Relaxed structures from a DFT study of these cases:
- a regular As-As bond with added 2 H near the interface of Al2O3 on As-terminated In0.5Ga0.5As(001)
- a regular As-As bond near the interface of Al2O3 on As-terminated In0.5Ga0.5As(001)

They can include metastable forms and reference structures, such as a clean host or a free molecule. Learned potentials proposed many of the starting structures, and made any amorphous part.

A periodic cell (Al58As56Ga24H6In24O81, charge +2), relaxed in HSE06:
249
Lattice="11.849 0 0 0 11.7451 0 -0.5169 -0.4714 31.2563" pbc="T T T"
As 8.057 2.262 0.109
As 7.647 6.969 0.064
As 4.239 4.739 0.185
H 5.4 5.729 0.248
As 1.038 0.829 0.352
As 0.928 6.73 0.535
As 10.887 5.116 0.581
As 3.555 9.349 0.64
As 10.974 11.025 0.565
In 5.969 8.72 1.453
In 5.837 3.009 1.624
Ga 8.806 0.331 1.654
In 0.008 2.88 1.731
Ga 2.835 11.411 1.758
Ga 2.835 5.829 1.919
Ga 8.882 5.994 1.915
In -0.01 8.826 1.868
As 7.524 10.299 2.931
As 4.23 1.386 2.978
As 7.466 4.386 3.19
As 4.379 7.297 3.186
As 10.195 1.563 3.26
As 1.561 4.269 3.293
As 10.186 7.456 3.347
As 1.536 10.186 3.432
In 5.877 -0.047 4.498
Ga 2.958 2.798 4.678
Ga 8.774 2.952 4.737
In -0.069 5.836 4.698
In 5.849 5.799 4.724
Ga 3.005 8.701 4.741
Ga 8.773 8.906 4.694
In 11.738 -0.018 4.751
As 7.409 1.398 6.087
As 1.556 7.269 6.148
As 7.428 7.358 6.115
As 4.338 10.265 6.104
As 1.553 1.413 6.158
As 4.276 4.286 6.15
As 10.167 4.401 6.166
As 10.145 10.273 6.194
Ga 2.922 -0.072 7.613
Ga 8.77 -0.016 7.627
In 5.858 2.841 7.646
In -0.066 2.901 7.614
Ga 2.882 5.772 7.6
Ga 8.789 5.888 7.613
In -0.071 8.745 7.617
In 5.856 8.784 7.648
As 10.167 1.428 9.05
As 4.239 7.259 9.034
As 4.258 1.387 9.112
As 1.511 4.36 9.086
As 7.427 4.384 9.061
As 10.158 7.309 9.097
As 1.53 10.22 9.067
As 7.441 10.259 9.104
In -0.094 -0.054 10.528
Ga 2.874 2.881 10.544
Ga 8.809 2.906 10.509
Ga 2.869 8.694 10.524
In 5.855 -0.06 10.619
In -0.133 5.788 10.56
In 5.791 5.808 10.56
Ga 8.797 8.793 10.581
As 1.465 1.456 11.982
As 7.455 1.488 12.015
As 10.159 4.287 12.039
As 1.457 7.255 11.995
As 7.386 7.297 11.992
As 4.273 10.117 11.98
As 10.187 10.25 12.042
As 4.219 4.324 12.053
Ga 2.87 -0.094 13.285
Ga 8.727 5.781 13.399
Ga 8.844 0.051 13.48
Ga 2.753 5.75 13.481
In -0.102 8.721 13.512
In -0.097 2.856 13.59
In 5.87 2.908 13.553
In 5.828 8.695 13.588
As 4.204 1.312 14.773
As 1.518 10.311 14.811
As 4.086 7.192 14.94
As 10.048 7.206 14.865
As 7.483 10.322 14.875
As 7.375 4.493 15.048
As 10.201 1.41 15.137
As 1.45 4.317 15.123
In 5.685 -0.152 16.329
Ga 8.863 8.847 16.309
Ga 2.91 8.916 16.294
Ga 2.837 2.59 16.388
Ga 8.759 3.001 16.446
In -0.259 5.843 16.475
In -0.011 -0.175 16.578
In 5.568 5.774 16.578
As 0.81 8.035 17.487
As 6.646 8.018 17.518
H 8.464 0.386 17.709
As 7.352 1.422 17.702
As 2.198 0.628 17.767
As 4.611 3.554 17.755
As 10.722 9.536 17.906
As 4.766 9.669 17.871
As 10.023 4.554 18.216
H 1.139 7.75 18.938
Al 3.008 3.921 19.424
O 1.405 4.628 19.734
Al -0.168 3.72 19.826
O 6.878 5.868 19.819
O 9.554 11.441 19.751
O -0.035 1.925 19.876
Al 6.89 7.801 19.921
Al 8.641 5.705 19.952
Al 1.549 1.018 20.055
Al 7.399 1.731 20.123
O 6.886 9.555 20.238
O 4.413 0.325 20.371
Al 10.348 1.054 20.373
O 9.073 2.318 20.453
O 8.735 7.463 20.461
Al 8.248 10.633 20.494
Al 5.524 10.763 20.533
O 3.803 5.121 20.573
O 2.716 2.487 20.697
O 6.057 2.768 20.72
O 7.04 0.143 20.844
Al 4.468 1.936 20.796
Al 5.464 5.689 20.854
Al 2.107 5.798 21.028
O 5.414 7.451 21.085
O 1.031 -0.153 21.241
O 2.576 7.485 21.387
O 11.159 3.756 21.576
O 8.776 4.903 21.56
O 0.345 6.323 21.57
Al 9.723 8.239 21.764
O 11.445 8.818 21.846
O 9.046 9.891 21.919
Al 9.312 3.249 21.978
Al 4.097 8.267 21.98
O 4.663 9.988 21.982
O 10.425 0.813 22.188
Al 0.569 10.334 22.3
O 6.255 5.082 22.383
Al 1.008 7.792 22.357
O 4.4 2.642 22.525
Al 6.17 3.28 22.487
O 1.959 4.731 22.496
O 7.778 2.475 22.636
Al 0.163 4.928 22.598
Al 2.683 3.16 22.678
Al 7.931 5.777 22.868
O 1.83 9.354 23.005
Al 9.716 11.085 23.004
O 9.101 7.142 23.07
Al 11.407 1.861 23.254
O 1.228 2.372 23.27
Al 4.727 10.966 23.524
O 10.078 2.95 23.638
O 5.843 0.743 23.718
O 4.017 7.68 23.692
O 11.296 10.73 23.715
O 8.425 -0.101 24.022
Al 7.444 1.396 23.992
O 3.495 0.497 24.104
O 1.17 7.244 24.063
O 6.11 3.183 24.347
O 8.346 4.781 24.321
O 11.411 5.119 24.285
Al 4.597 1.941 24.41
O 6.037 10.003 24.356
O 6.947 6.738 24.476
Al 2.489 8.53 24.518
O 3.15 3.24 24.597
Al 5.211 7.083 24.817
Al 8.676 7.478 24.805
O 8.873 9.164 24.84
O 3.65 9.947 24.811
O -0.097 1.356 24.945
Al 9.943 4.223 24.861
Al 7.645 10.305 24.968
Al 6.657 4.784 25.058
Al 1.483 2.344 25.156
Al -0.218 -0.332 25.303
O 4.962 5.396 25.306
Al 0.774 6.022 25.287
Al 2.914 -0.333 25.625
O 7.869 1.626 25.753
Al 3.49 4.526 25.802
O 2.414 5.856 25.937
Al 5.179 9.847 25.942
O 1.225 10.694 25.935
O 9.469 6.721 26.144
O 4.897 1.997 26.242
O 0.937 3.629 26.204
O 2.38 1.256 26.258
O 5.108 8.095 26.262
O 2.105 8.394 26.279
O 10.253 -0.078 26.408
O 9.879 3.342 26.389
Al 9.497 1.559 26.498
Al 6.539 2.436 26.625
O 6.929 10.186 26.613
O 6.896 4.184 26.704
O 0.268 6.593 26.907
O 4.281 11.105 26.861
Al 10.567 7.314 27.346
Al 0.999 9.468 27.315
Al 2.07 6.951 27.426
O 10.998 9.067 27.359
Al 3.468 1.967 27.479
O 3.365 3.774 27.459
Al 1.119 3.561 27.936
Al 10.471 10.702 27.914
Al 4.981 7.637 27.961
O 6.446 6.614 28.118
Al 9.752 3.542 28.185
O 3.71 6.489 28.239
O 9.388 1.802 28.281
O 6.87 2.038 28.297
Al 6.823 4.886 28.332
H 7.174 7.301 28.335
Al 7.417 10.109 28.283
O 0.291 11.023 28.391
O 1.75 2.007 28.603
O 1.708 8.412 28.635
O 8.885 11.053 28.618
Al 4.618 11.252 28.625
O 11.361 3.964 28.709
O 8.523 4.661 28.84
O 1.675 5.143 28.762
O 7.865 8.498 28.778
O 4.594 9.159 28.752
O 4.389 1.353 28.889
Al 3.592 4.834 28.954
O 10.451 6.572 29.009
Al 7.959 0.85 29.113
O 5.409 4.122 29.074
O 6.377 11.265 29.053
Al 1.411 0.368 29.24
O 2.857 11.03 29.182
Al 0.047 5.528 29.483
Al 5.662 2.386 29.574
Al 2.966 9.263 29.573
H 7.902 8.313 29.735
Al 9.126 5.876 30.072
H 10.302 10.092 30.39

A periodic cell (Al58As56Ga24H6In24O81, charge +1, net moment 1 μB), relaxed in HSE06:
249
Lattice="11.849 0 0 0 11.7451 0 -0.5169 -0.4714 31.2563" pbc="T T T"
As 7.967 2.173 0.204
As 4.086 4.639 0.177
As 7.794 7.199 0.212
As 1.493 1.211 0.39
As 10.642 4.805 0.383
H 5.164 5.69 0.377
As 0.646 6.474 0.465
As 3.496 9.318 0.62
As 10.216 10.423 0.586
In 5.826 8.625 1.529
In 5.727 2.941 1.672
Ga 2.826 11.386 1.735
Ga 8.571 0.172 1.761
In 11.718 2.871 1.753
Ga 2.621 5.713 1.879
Ga 8.949 5.788 1.89
In 11.714 8.593 1.851
As 4.178 1.314 3.071
As 7.325 10.183 3.075
As 10.103 1.419 3.233
As 7.371 4.341 3.187
As 4.199 7.176 3.173
As 1.4 10.112 3.311
As 1.451 4.174 3.362
As 10.098 7.294 3.413
In 5.761 11.623 4.624
Ga 2.871 2.728 4.721
Ga 8.699 2.855 4.693
In 5.726 5.729 4.718
Ga 2.85 8.639 4.688
Ga 8.671 8.779 4.723
In 11.639 11.609 4.726
In 11.702 5.73 4.775
As 7.346 1.338 6.121
As 7.309 7.259 6.145
As 4.181 10.163 6.129
As 1.444 1.307 6.159
As 4.195 4.212 6.188
As 10.058 4.288 6.19
As 1.468 7.212 6.176
As 10.057 10.169 6.205
Ga 8.7 -0.1 7.637
In 11.693 2.803 7.623
Ga 2.802 5.71 7.618
Ga 8.687 5.79 7.626
In 11.686 8.669 7.646
Ga 2.806 11.59 7.638
In 5.785 2.769 7.673
In 5.743 8.708 7.658
As 4.17 1.306 9.12
As 10.088 1.341 9.078
As 1.423 4.281 9.088
As 7.342 4.307 9.102
As 4.153 7.185 9.072
As 10.064 7.221 9.109
As 1.433 10.14 9.107
As 7.348 10.181 9.107
Ga 2.796 2.812 10.549
Ga 8.737 2.83 10.531
In -0.172 -0.123 10.565
In 5.775 -0.13 10.63
In 5.713 5.742 10.591
In 11.638 5.713 10.569
Ga 2.787 8.625 10.555
Ga 8.709 8.718 10.586
As 1.397 1.392 12.004
As 7.379 1.417 12.031
As 1.377 7.179 12.016
As 7.311 7.232 12.019
As 4.199 10.052 12.005
As 4.143 4.248 12.069
As 10.09 4.214 12.059
As 10.1 10.175 12.057
Ga 2.807 -0.151 13.313
Ga 8.664 5.716 13.415
Ga 8.775 -0.011 13.495
Ga 2.686 5.679 13.497
In -0.173 8.662 13.524
In -0.157 2.796 13.615
In 5.806 2.846 13.571
In 5.761 8.641 13.615
As 4.148 1.256 14.8
As 1.441 10.257 14.828
As 9.982 7.148 14.878
As 7.416 10.277 14.897
As 4.021 7.121 14.951
As 1.391 4.258 15.149
As 7.322 4.426 15.066
As 10.141 1.347 15.155
Ga 8.794 8.79 16.317
Ga 2.857 8.866 16.29
In 5.631 -0.196 16.373
Ga 2.782 2.533 16.417
Ga 8.71 2.939 16.474
In 11.531 5.795 16.49
In -0.073 -0.224 16.617
In 5.525 5.721 16.592
As 0.75 7.987 17.497
As 6.584 7.981 17.51
H 8.436 0.326 17.727
As 2.14 0.579 17.791
As 7.328 1.363 17.756
As 4.573 3.504 17.768
As 10.654 9.478 17.92
As 4.689 9.609 17.869
As 9.992 4.509 18.239
H 1.075 7.695 18.948
Al 3.005 3.957 19.44
O 9.589 -0.248 19.74
O 1.404 4.661 19.749
O 6.876 5.903 19.826
Al -0.167 3.736 19.856
Al 6.911 7.846 19.907
O -0.008 1.948 19.967
Al 8.632 5.716 19.965
Al 1.568 1.042 20.088
Al 7.465 1.737 20.181
O 6.931 9.614 20.198
O 4.505 0.355 20.319
O 8.769 7.486 20.402
Al 10.395 1.038 20.496
O 9.133 2.326 20.514
Al 8.319 10.67 20.521
O 3.816 5.168 20.561
Al 5.612 10.821 20.612
Al 4.505 1.971 20.744
O 2.741 2.506 20.678
O 6.103 2.796 20.699
O 7.111 0.167 20.941
Al 5.472 5.749 20.873
Al 2.123 5.845 21.038
O 5.445 7.513 21.086
O 1.132 -0.13 21.291
O 2.623 7.524 21.41
O 11.144 3.861 21.58
O 8.746 4.959 21.592
O 0.383 6.389 21.592
Al 9.83 8.25 21.662
O -0.322 8.885 21.859
O 9.122 9.875 21.883
Al 9.335 3.32 21.998
Al 4.135 8.319 22.001
O 4.724 10.037 22.014
O 10.498 0.718 22.274
Al 6.185 3.326 22.448
O 6.246 5.127 22.4
Al 1.07 7.843 22.396
Al 0.632 10.394 22.373
O 4.423 2.654 22.49
O 1.98 4.759 22.489
O 7.796 2.548 22.636
Al 0.183 4.986 22.615
Al 2.707 3.185 22.672
Al 7.931 5.894 22.905
O 9.266 7.171 22.991
O 1.904 9.387 23.05
Al 9.725 10.844 23.23
Al 11.419 1.832 23.309
O 1.243 2.416 23.277
O 10.102 2.978 23.65
Al 4.782 10.978 23.574
O 5.884 0.746 23.744
O 4.095 7.726 23.709
O 11.403 10.729 23.837
O 8.462 0.018 24.024
Al 7.466 1.477 24.002
O 3.53 0.512 24.109
O 1.238 7.261 24.088
O 7.078 7.032 24.238
O 6.124 3.151 24.304
O 11.429 5.164 24.301
Al 4.629 1.948 24.404
O 8.328 4.854 24.368
O 6.114 10.016 24.382
O 9.03 9.439 24.526
O 3.218 3.299 24.584
Al 8.785 7.718 24.623
Al 2.572 8.546 24.553
Al 5.38 7.179 24.77
Al 9.959 4.261 24.864
O 3.739 9.968 24.853
O -0.019 1.411 24.995
Al 7.696 10.447 24.971
Al 6.68 4.649 25.069
Al 1.538 2.409 25.163
O 5.104 5.474 25.24
Al 0.832 6.027 25.318
Al -0.127 -0.267 25.399
Al 3.012 -0.288 25.663
O 7.891 1.657 25.8
Al 3.598 4.611 25.772
O 2.499 5.916 25.939
O 9.526 7.027 25.997
Al 5.294 9.842 25.987
O 1.338 10.779 26.017
O 4.93 1.989 26.239
O 0.996 3.734 26.178
O 2.453 1.322 26.254
O 5.297 8.085 26.297
O 2.199 8.441 26.309
O 9.867 3.44 26.421
O 10.334 0.051 26.49
Al 9.514 1.662 26.589
O 7.095 10.217 26.612
Al 6.548 2.353 26.722
O 6.822 4.107 26.717
O 0.301 6.68 26.901
O 4.411 11.129 26.862
Al 10.615 7.539 27.228
O 11.144 9.249 27.292
Al 1.129 9.537 27.348
O 3.488 3.863 27.425
Al 3.507 2.051 27.49
Al 2.16 6.983 27.457
Al 1.116 3.68 27.922
Al 5.215 7.617 28.025
Al 10.596 10.825 27.991
Al 9.694 3.712 28.264
Al 6.757 4.844 28.313
O 3.838 6.537 28.258
O 6.607 6.579 28.343
Al 7.644 10.039 28.293
O 9.361 1.945 28.355
O 6.873 2.052 28.397
O 0.395 11.138 28.506
O 1.829 2.139 28.565
O 11.357 4.114 28.635
O 8.325 8.509 28.59
Al 4.743 11.244 28.618
O 8.466 4.904 28.732
O 1.688 5.298 28.68
O 1.783 8.444 28.657
O 9.016 11.142 28.698
O 10.326 6.765 28.82
O 4.716 9.164 28.758
O 4.425 1.356 28.883
Al 3.615 4.891 28.949
O 6.519 11.221 29.016
Al 8.421 6.838 29.089
Al 7.976 0.843 29.175
O 5.403 4.116 29.179
O 2.968 11.036 29.152
Al 1.583 0.479 29.275
Al -0.082 5.739 29.296
Al 3.079 9.273 29.564
Al 5.646 2.379 29.667
H 9.058 9.285 30.655
H 6.401 5.586 31.001
H 10.675 10.837 31.093

A periodic cell (Al58As56Ga24H6In24O81), relaxed in HSE06:
249
Lattice="11.849 0 0 0 11.7451 0 -0.5169 -0.4714 31.2563" pbc="T T T"
H 0.321 0.127 0.149
As 7.955 2.153 0.201
As 4.084 4.646 0.184
As 7.788 7.184 0.195
As 10.247 10.448 0.174
As 1.419 1.147 0.369
As 10.678 4.851 0.397
H 5.179 5.678 0.376
As 0.642 6.569 0.504
As 3.536 9.35 0.635
In 5.87 8.653 1.528
In 5.768 2.908 1.648
Ga 8.813 0.002 1.696
In 11.529 8.78 1.742
In 11.762 2.91 1.753
Ga 2.844 11.41 1.763
Ga 2.624 5.769 1.864
Ga 8.964 5.809 1.891
As 4.205 1.324 3.081
As 7.381 10.191 3.074
As 10.136 1.435 3.204
As 7.381 4.345 3.173
As 4.225 7.201 3.165
As 1.382 10.097 3.268
As 1.488 4.207 3.359
As 10.124 7.326 3.395
In 5.799 11.624 4.598
Ga 2.893 2.743 4.713
Ga 8.719 2.854 4.661
In 5.743 5.739 4.698
In 11.722 5.758 4.745
Ga 2.845 8.659 4.655
Ga 8.68 8.774 4.711
In 11.671 11.625 4.691
As 7.368 1.347 6.111
As 7.322 7.259 6.146
As 4.193 10.176 6.105
As 1.462 1.32 6.152
As 4.216 4.228 6.185
As 10.076 4.302 6.162
As 1.485 7.227 6.169
As 10.078 10.186 6.182
Ga 8.723 -0.092 7.617
In 11.705 2.818 7.597
Ga 2.817 5.724 7.605
Ga 8.705 5.794 7.609
In 5.75 8.719 7.634
In 11.698 8.688 7.622
Ga 2.826 11.602 7.618
In 5.806 2.779 7.656
As 4.188 1.318 9.111
As 10.106 1.354 9.067
As 1.436 4.29 9.078
As 7.362 4.313 9.096
As 4.167 7.198 9.066
As 10.082 7.233 9.095
As 1.45 10.152 9.096
As 7.363 10.189 9.091
In -0.155 -0.112 10.548
Ga 2.811 2.821 10.535
Ga 8.754 2.836 10.521
Ga 2.8 8.636 10.543
In 5.793 -0.122 10.612
In 11.653 5.724 10.552
In 5.73 5.751 10.575
Ga 8.723 8.726 10.567
As 1.412 1.401 11.997
As 7.394 1.423 12.025
As 1.39 7.188 12.009
As 7.326 7.241 12.011
As 4.214 10.065 11.996
As 10.114 10.186 12.045
As 10.106 4.225 12.052
As 4.157 4.259 12.061
Ga 2.821 -0.141 13.304
Ga 8.678 5.724 13.407
Ga 8.79 -0.005 13.486
Ga 2.698 5.688 13.488
In -0.162 8.67 13.512
In -0.145 2.805 13.605
In 5.818 2.853 13.559
In 5.775 8.652 13.601
As 4.161 1.264 14.797
As 1.452 10.265 14.82
As 4.035 7.132 14.943
As 9.995 7.156 14.874
As 7.431 10.284 14.893
As 1.402 4.266 15.144
As 7.334 4.432 15.06
As 10.152 1.356 15.15
Ga 8.809 8.798 16.314
Ga 2.869 8.874 16.281
In 5.646 -0.188 16.367
Ga 2.794 2.54 16.413
Ga 8.719 2.946 16.471
In 11.541 5.8 16.486
In -0.063 -0.218 16.608
In 5.535 5.73 16.582
As 0.762 7.995 17.49
As 6.596 7.987 17.509
H 8.443 0.336 17.729
As 2.145 0.588 17.789
As 7.335 1.373 17.759
As 4.58 3.519 17.764
As 10.668 9.486 17.918
As 4.701 9.616 17.863
As 9.998 4.516 18.239
H 1.092 7.707 18.94
Al 3.009 3.955 19.441
O 9.592 -0.247 19.746
O 1.407 4.661 19.748
O 6.878 5.904 19.825
Al -0.165 3.739 19.859
Al 6.913 7.847 19.907
O -0.007 1.951 19.967
Al 8.633 5.716 19.97
Al 1.569 1.047 20.087
Al 7.468 1.74 20.189
O 6.935 9.614 20.201
O 4.509 0.357 20.315
O 8.772 7.486 20.401
Al 10.4 1.037 20.504
O 9.137 2.327 20.519
Al 8.322 10.671 20.527
O 3.819 5.169 20.56
Al 5.614 10.821 20.611
O 2.745 2.504 20.666
O 6.101 2.793 20.702
Al 4.503 1.968 20.754
O 7.112 0.167 20.941
Al 5.474 5.75 20.874
Al 2.125 5.845 21.038
O 5.445 7.514 21.084
O 1.129 -0.129 21.286
O 2.623 7.526 21.399
O 11.143 3.87 21.579
O 8.744 4.957 21.595
O 0.385 6.388 21.592
Al 9.83 8.247 21.666
O -0.323 8.886 21.854
O 9.122 9.872 21.887
Al 9.339 3.321 22.006
Al 4.133 8.321 22
O 4.72 10.038 22.007
O 10.503 0.717 22.279
O 6.246 5.125 22.398
Al 1.072 7.849 22.387
Al 0.628 10.399 22.376
O 4.419 2.657 22.491
Al 6.185 3.324 22.453
O 1.985 4.765 22.49
O 7.798 2.544 22.637
Al 0.187 4.986 22.621
Al 2.71 3.195 22.702
Al 7.93 5.888 22.915
O 9.263 7.168 22.992
O 1.907 9.392 23.039
Al 9.721 10.827 23.245
Al 11.421 1.827 23.319
O 1.238 2.429 23.278
Al 4.777 10.976 23.573
O 5.883 0.745 23.741
O 10.109 2.981 23.653
O 4.091 7.721 23.703
O 11.399 10.717 23.844
O 8.455 0.009 24.02
Al 7.467 1.474 24.007
O 3.528 0.512 24.107
O 1.232 7.276 24.079
O 7.077 7.024 24.24
O 6.124 3.149 24.303
O 11.431 5.165 24.305
Al 4.628 1.943 24.412
O 8.327 4.845 24.373
O 6.106 10.006 24.368
O 9.022 9.433 24.526
O 3.216 3.298 24.588
Al 8.787 7.71 24.631
Al 2.566 8.552 24.557
Al 5.374 7.172 24.767
O 3.737 9.966 24.845
Al 9.963 4.257 24.882
O -0.005 1.389 24.988
Al 7.683 10.44 24.967
Al 6.677 4.643 25.079
Al 1.532 2.398 25.177
O 5.098 5.467 25.236
Al 0.817 6.059 25.315
Al -0.131 -0.281 25.416
Al 3.011 -0.293 25.666
O 7.893 1.652 25.8
Al 3.589 4.611 25.781
O 2.48 5.908 25.93
O 9.546 7.008 25.986
Al 5.289 9.834 25.985
O 1.344 10.763 26.004
O 4.928 1.985 26.236
O 0.984 3.708 26.194
O 2.458 1.315 26.261
O 5.286 8.076 26.288
O 2.201 8.434 26.312
O 9.863 3.427 26.432
O 10.35 0.051 26.511
Al 9.505 1.645 26.624
O 7.069 10.21 26.597
Al 6.546 2.343 26.723
O 6.817 4.098 26.722
O 0.294 6.697 26.892
O 4.406 11.121 26.858
Al 10.6 7.538 27.249
O 11.143 9.246 27.3
O 3.487 3.862 27.425
Al 1.127 9.538 27.359
Al 3.506 2.051 27.501
Al 2.14 6.973 27.469
Al 1.105 3.678 27.936
Al 5.199 7.603 28.019
Al 10.595 10.807 28.038
O 3.824 6.522 28.249
Al 9.69 3.707 28.283
Al 6.75 4.838 28.321
O 6.588 6.57 28.343
Al 7.637 10.015 28.275
O 9.357 1.947 28.381
O 6.867 2.019 28.383
O 8.342 8.476 28.485
O 0.418 11.136 28.482
O 1.838 2.141 28.572
Al 4.74 11.236 28.618
O 8.972 11.156 28.617
O 11.352 4.102 28.656
O 8.459 4.901 28.73
O 1.674 5.295 28.686
O 1.783 8.441 28.662
O 4.704 9.147 28.747
O 10.326 6.745 28.832
O 4.428 1.35 28.884
Al 3.609 4.882 28.961
O 6.504 11.183 29.017
Al 8.421 6.838 29.089
Al 7.955 0.817 29.188
O 5.4 4.097 29.175
O 2.972 11.031 29.15
Al 1.593 0.477 29.274
Al -0.098 5.718 29.362
Al 3.08 9.269 29.571
Al 5.665 2.365 29.676
H 6.395 5.557 31.011
H 8.601 9.004 31.131
